Calculated properties

Compound  Space group  Theory  Result
RbBrF2  No. 194  DFT (PBEsol)  elastic constant C44 -0.98 GPa
Ca4Se2BrCl3  No. 8  r2SCAN+SOC  calculated band gap 3.6 eV